Task: estimate the HSE06 on r2SCAN+rVV10 geometries result for AlN (wurtzite), Mg content 16.7% and Hf content 16.7% of cation sites ((0001) film at +1% biaxial strain, one quasi-random Al32Mg8Hf8N48 cell, uniform polarization reversal through the layered hexagonal structure) (remark: not checked against measurements).
Answer: ferroelectric switching barrier 195.8 meV per formula unit

Task: estimate the r2SCAN on HSE06 geometries result for the Ta_Zr–H_i complex in monoclinic zirconium oxide (charge +1, spin 1/2, about C1 symmetry, nucleus: O with 1 Ta at 2.15 Å and 3 Zr at 2.18 to 2.28 Å, 2.15 Å from the atom with the most spin) (remark: this charge is never the stable one).
Answer: oxygen-17 quadrupole coupling constant (QCC) 1.07 MHz and Voronoi atomic spin population ρ 0.027 electrons

Task: estimate the PBEsol ΔSCF on HSE06 geometries result for an O atom (bonded to 2 Al at 1.83 to 1.85 Å and 1 Ga at 2.02 Å; 4.4 Å from the defect's centre; 1.0 Å into the amorphous Al2O3 from the interface) at an O vacancy (charge +2; 0.8 Å into the β-Ga2O3 from the interface) in a stack of amorphous Al2O3 on (-201) β-Ga2O3 (remark: atoms' shifts narrowly missed their lab check; one small model of the interface; the glass has partly ordered; includes a wider rearrangement of the stack; includes this model's interface dipole).
Answer: O 1s binding-energy shift (ΔE_B) with respect to the average line in the β-Ga2O3 without the defect 0.86 eV, initial-state part of the O 1s shift (relative to the mean line inside the β-Ga2O3 without the defect) 0.44 eV and final-state (screening) part of the O 1s shift (relative to the mean line inside the β-Ga2O3 without the defect) 0.42 eV

Task: estimate the rev-vdW-DF2 result for AlH(CH3)2 on Al-terminated Al3Ti(110) with 17.1 preadsorbed Al atoms per nm² (1.4 nm² cell) (remark: this method missed its lab check on clean surfaces; an adsorbed state may be short-lived).
Answer: ΔE_ads relative to the clean surface (positive = weaker adsorption) 0.30 eV

Q: What does RPBE//rev-vdW-DF2 give for the reaction of adsorbed Ir(CH2CHCH2)3 with adsorbed O to give adsorbed Ir(CH2CHCH2)2(CH2CHCH) and adsorbed OH on Ir(211) pre-covered with 7.7 O atoms per nm² (1.82 nm² cell) (remark: a lower path, on which other bonds change too, may exist)?
A: The reaction barrier referenced to the separately adsorbed reactants is 3.12 eV.

Task: estimate the r2SCAN+rVV10 result for the removal of one surface atom as InCl3(g) on Cl-covered In0.5Ga0.5As(110) at a coverage of 2.7 Cl atoms/nm², starting from the clean surface (1.46 nm² cell) (remark: not checked against measurements; a rebuilt layer, which a real surface needn't reach; an upper bound; the alloy is an ordered stand-in).
Answer: energy of removal at the most favourable site found, using surface ligands where any are needed 3.26 eV

Task: estimate the HSE06 hybrid DFT result for an O vacancy plus H close to the interface between SiO2 and the (1-100) face of GaN (0.7 Å into the amorphous SiO2 from interface 1) (remark: one site in one model; the passivant doesn't stay bonded at the defect).
Answer: net spin moment of the cell at charge +3 0.00 Bohr magnetons, H–O bond length, the shortest bond of the H atom, in charge state +3 1.019 Å and IAO charge on the hydrogen atom (q = +3) 0.39 e

Task: estimate the r2SCAN meta-GGA result for an isolated [001] nanowire with a diameter of 0.86 nm, made of palladium monosilicide (Pnma) (24 atoms per repeat, as Pd12Si12, 300 K, current along the wire, by projection on atomic spheres) (remark: partly reconstructed from the ideal cut).
Answer: fraction of the ballistic conductance carried by undercoordinated atoms 85.0 %